DFT results

monoclinic Ge₄Si₁₁C in Pm, point defect V_Si (q = 0) (site 3 of 11), 32-atom cell / optB86b-vdW / DOS within ~0.4 eV of E_F 0.106 states/eV per atom